Simulation summary

| Crystal | Symmetry | Method | Result |
|---|---|---|---|
| Cs2 Cu4 Gd4 S9 | C2/m, No. 12 | r2SCAN | electrons per atom (filled shells, Cs 5p) 6.0; band centre from the valence band top (filled shells, Cs 5p) -8.35 eV; electrons per atom (filled shells, Gd 5d) 1.9; electrons per atom (filled shells, Gd 4f) 7.1; band centre from the valence band top (filled shells, Gd 4f) -5.01 eV; electrons per atom (filled shells, Cu 3d) 9.7 |
| Ba2Zn2I | R-3m | r²SCAN+rVV10 | electrons per atom (filled shells, Ba 5p) 6.0; band centre from the Fermi level (filled shells, Ba 5p) -14.39 eV; electrons per atom (filled shells, Zn 3d) 10; band centre from the Fermi level (filled shells, Zn 3d) -7.16 eV; electrons per atom (filled shells, I 5p) 5.8; band centre from the Fermi level (filled shells, I 5p) -4.86 eV |
| Ca2Ta2O7 (calcium pyrotantalate) | P21, No. 4 | r2SCAN | electrons per atom (filled shells, Ta 5d) 2.4; band centre from the valence band top (filled shells, Ta 5d) -3.45 eV; electrons per atom (filled shells, O 2p) 5.0; band centre from the valence band top (filled shells, O 2p) -2.03 eV |
| Bi7 Nb3 O18 | P1, No. 1 | r2SCAN | electrons per atom (filled shells, Bi 6s) 1.8; band centre from the valence band top (filled shells, Bi 6s) -8.17 eV; electrons per atom (filled shells, Bi 6p) 1.3; band centre from the valence band top (filled shells, Bi 6p) -3.70 eV; electrons per atom (filled shells, Nb 4d) 2.5; band centre from the valence band top (filled shells, Nb 4d) -4.10 eV |
| Eu1 K1 O6 Ra1 W1 | F-43m, No. 216 | r2SCAN | electrons per atom (filled shells, W 5d) 3.0; band centre from the valence band top (filled shells, W 5d) -4.19 eV; electrons per atom (filled shells, O 2p) 5.0; band centre from the valence band top (filled shells, O 2p) -2.20 eV |
| As1 Ir1 Sb1 | P21/c, No. 14 | r2SCAN | electrons per atom (filled shells, As 4s) 1.7; band centre from the valence band top (filled shells, As 4s) -11.37 eV; electrons per atom (filled shells, As 4p) 3.5; band centre from the valence band top (filled shells, As 4p) -3.77 eV |
| La10 O3 Si8 | P6/mmm, No. 191 | r2SCAN | electrons per atom (filled shells, La 5d) 1.9; band centre from the Fermi level (filled shells, La 5d) -2.63 eV; electrons per atom (filled shells, La 4f) 0.2; band centre from the Fermi level (filled shells, La 4f) -2.27 eV; electrons per atom (filled shells, Si 3p) 2.9; band centre from the Fermi level (filled shells, Si 3p) -2.52 eV |
| La7Pd2Zn | P4/mbm | r2SCAN | electrons per atom (filled shells, Zn 3d) 9.9; band centre from the Fermi level (filled shells, Zn 3d) -7.10 eV |
| O8 S2 Tl1 Y1 | P-3m1, No. 164 | r2SCAN | electrons per atom (filled shells, Tl 6s) 2.0; band centre from the valence band top (filled shells, Tl 6s) -1.77 eV; electrons per atom (filled shells, Tl 6p) 0.4; band centre from the valence band top (filled shells, Tl 6p) -3.06 eV; electrons per atom (filled shells, Y 4d) 1.2; band centre from the valence band top (filled shells, Y 4d) -4.19 eV |
| Ge1 Ir4 Mg1 Zn2 | P4/mmm, No. 123 | r2SCAN | electrons per atom (filled shells, Ge 4p) 3.0; band centre from the Fermi level (filled shells, Ge 4p) -5.18 eV |
| Ag2Ga5Al5 | C2/m | r2SCAN | electrons per atom (filled shells, Ag 4d) 9.7; band centre from the Fermi level (filled shells, Ag 4d) -5.91 eV; electrons per atom (filled shells, Ga 4s) 1.2; band centre from the Fermi level (filled shells, Ga 4s) -5.72 eV; electrons per atom (filled shells, Ga 4p) 2.0; band centre from the Fermi level (filled shells, Ga 4p) -4.10 eV |
| ordered Rb0.5Na1.5CuAs | Pm, No. 6 | r2SCAN | electrons per atom (filled shells, As 4p) 4.6; band centre from the valence band top (filled shells, As 4p) -1.78 eV |
| Er2GeI2 | P-3m1 | r²SCAN+rVV10 | electrons per atom (filled shells, Er 5d) 1.9; electrons per atom (filled shells, Ge 4s) 1.3; band centre from the valence band top (filled shells, Ge 4s) -7.77 eV; electrons per atom (filled shells, Ge 4p) 3.4; band centre from the valence band top (filled shells, Ge 4p) -1.27 eV; electrons per atom (filled shells, I 5p) 5.2 |
| Au2 La3 Si4 Zn2 | Immm, No. 71 | r2SCAN | electrons per atom (filled shells, La 5d) 2.2; band centre from the Fermi level (filled shells, La 5d) -2.76 eV; electrons per atom (filled shells, La 4f) 0.2; band centre from the Fermi level (filled shells, La 4f) -2.10 eV; electrons per atom (filled shells, Au 5d) 9.5; band centre from the Fermi level (filled shells, Au 5d) -5.63 eV |
| La4InSb2 | I-42d | r²SCAN+rVV10 | electrons per atom (filled shells, In 5p) 2.3; band centre from the Fermi level (filled shells, In 5p) -0.96 eV; electrons per atom (filled shells, Sb 5s) 1.5; band centre from the Fermi level (filled shells, Sb 5s) -9.29 eV; electrons per atom (filled shells, Sb 5p) 3.6; band centre from the Fermi level (filled shells, Sb 5p) -2.58 eV |
| Ag1 Bi1 F6 Sr1 | P42nm, No. 102 | r2SCAN | electrons per atom (filled shells, Ag 4d) 10; band centre from the valence band top (filled shells, Ag 4d) -0.79 eV; electrons per atom (filled shells, Bi 6s) 1.9; band centre from the valence band top (filled shells, Bi 6s) -8.23 eV; electrons per atom (filled shells, Bi 6p) 0.9; band centre from the valence band top (filled shells, Bi 6p) -5.11 eV |
| Tl3PuS3 | P21/m | r²SCAN+rVV10 | electrons per atom (filled shells, S 3p) 4.5; band centre from the valence band top (filled shells, S 3p) -3.04 eV |
| K2Mg2PoO6 | C2/m | r2SCAN | electrons per atom (filled shells, K 3p) 6.0; band centre from the valence band top (filled shells, K 3p) -11.80 eV; electrons per atom (filled shells, Po 6p) 1.3; band centre from the valence band top (filled shells, Po 6p) -4.05 eV; electrons per atom (filled shells, O 2p) 5.2; band centre from the valence band top (filled shells, O 2p) -1.49 eV |
| Cu1 Si3 Y2 | P6/mmm, No. 191 | r2SCAN | electrons per atom (filled shells, Y 4d) 2.3; band centre from the Fermi level (filled shells, Y 4d) -2.58 eV; electrons per atom (filled shells, Cu 3d) 9.7; band centre from the Fermi level (filled shells, Cu 3d) -4.12 eV; electrons per atom (filled shells, Si 3p) 3.1; band centre from the Fermi level (filled shells, Si 3p) -3.81 eV |
| AgF (silver fluoride) | Pmmn, No. 59 | r2SCAN | electrons per atom (filled shells, Ag 4d) 9.9; band centre from the Fermi level (filled shells, Ag 4d) -1.72 eV; electrons per atom (filled shells, F 2p) 5.7; band centre from the Fermi level (filled shells, F 2p) -4.13 eV |
| La1 P1 Rh2 Sn1 | P4/nmm, No. 129 | r2SCAN | electrons per atom (filled shells, La 5d) 2.1; band centre from the Fermi level (filled shells, La 5d) -2.78 eV; electrons per atom (filled shells, La 4f) 0.2; band centre from the Fermi level (filled shells, La 4f) -2.06 eV; electrons per atom (filled shells, Rh 4d) 8.4; band centre from the Fermi level (filled shells, Rh 4d) -2.87 eV |
| C28H14I2N4S12 | P-1 | r²SCAN+rVV10 | electrons per atom (filled shells, C 2p) 2.5; band centre from the Fermi level (filled shells, C 2p) -6.22 eV; electrons per atom (filled shells, H 1s) 0.6; band centre from the Fermi level (filled shells, H 1s) -6.97 eV; electrons per atom (filled shells, N 2p) 3.5; band centre from the Fermi level (filled shells, N 2p) -4.89 eV |
| Au14 In1 Sn1 | P4/mmm, No. 123 | r2SCAN | electrons per atom (filled shells, Au 5d) 9.7; band centre from the Fermi level (filled shells, Au 5d) -4.49 eV; electrons per atom (filled shells, In 5s) 1.4; band centre from the Fermi level (filled shells, In 5s) -6.33 eV; electrons per atom (filled shells, In 5p) 2.4; band centre from the Fermi level (filled shells, In 5p) -4.40 eV |
| CaAgZn | Ima2 | r2SCAN | electrons per atom (filled shells, Ag 4d) 9.9; band centre from the Fermi level (filled shells, Ag 4d) -5.07 eV; electrons per atom (filled shells, Zn 3d) 10; band centre from the Fermi level (filled shells, Zn 3d) -7.36 eV |
| Au1 C1 Zr2 | Cmcm, No. 63 | r2SCAN | electrons per atom (filled shells, Zr 4d) 2.9; band centre from the Fermi level (filled shells, Zr 4d) -2.56 eV; electrons per atom (filled shells, Au 5d) 9.6; band centre from the Fermi level (filled shells, Au 5d) -4.85 eV; electrons per atom (filled shells, C 2p) 3.3; band centre from the Fermi level (filled shells, C 2p) -3.06 eV |
| Al1 Hf4 P1 | I422, No. 97 | r2SCAN | electrons per atom (filled shells, Hf 5d) 3.1; band centre from the Fermi level (filled shells, Hf 5d) -1.71 eV; electrons per atom (filled shells, Al 3p) 2.4; band centre from the Fermi level (filled shells, Al 3p) -2.84 eV; electrons per atom (filled shells, P 3p) 3.7; band centre from the Fermi level (filled shells, P 3p) -4.42 eV |
| Bi1 Ga2 La8 | C2/m, No. 12 | r2SCAN | electrons per atom (filled shells, Ga 4p) 2.0; band centre from the Fermi level (filled shells, Ga 4p) -1.38 eV; electrons per atom (filled shells, Bi 6s) 1.6; band centre from the Fermi level (filled shells, Bi 6s) -11.00 eV; electrons per atom (filled shells, Bi 6p) 3.5; band centre from the Fermi level (filled shells, Bi 6p) -2.72 eV |
| Co1 Ge1 Nb2 | P21/m, No. 11 | r2SCAN | electrons per atom (filled shells, Ge 4p) 3.0; band centre from the Fermi level (filled shells, Ge 4p) -3.65 eV |
| Au1 La8 Zn2 | C2/m, No. 12 | r2SCAN | electrons per atom (filled shells, Zn 3d) 9.9; band centre from the Fermi level (filled shells, Zn 3d) -7.06 eV |
| Cr8 Si8 Ta3 | Pnma, No. 62 | r2SCAN | electrons per atom (filled shells, Ta 5d) 4.3; band centre from the Fermi level (filled shells, Ta 5d) -3.08 eV; electrons per atom (filled shells, Cr 3d) 5.2; band centre from the Fermi level (filled shells, Cr 3d) -2.34 eV; electrons per atom (filled shells, Si 3p) 2.9; band centre from the Fermi level (filled shells, Si 3p) -4.21 eV |
| Cu1 Fe2 Li3 O6 | C2/m, No. 12 | r²SCAN+U | electrons per atom (filled shells, Cu 3d) 9.0; band centre from the valence band top (filled shells, Cu 3d) -4.96 eV; electrons per atom (filled shells, Fe 3d) 5.7; band centre from the valence band top (filled shells, Fe 3d) -5.77 eV; electrons per atom (filled shells, O 2p) 5.2; band centre from the valence band top (filled shells, O 2p) -2.86 eV |
| N4 Nb1 Ti3 | Pm-3m, No. 221 | r2SCAN | electrons per atom (filled shells, Ti 3d) 2.5; band centre from the Fermi level (filled shells, Ti 3d) -3.91 eV; electrons per atom (filled shells, Nb 4d) 3.3; band centre from the Fermi level (filled shells, Nb 4d) -4.87 eV; electrons per atom (filled shells, N 2p) 4.2; band centre from the Fermi level (filled shells, N 2p) -5.79 eV |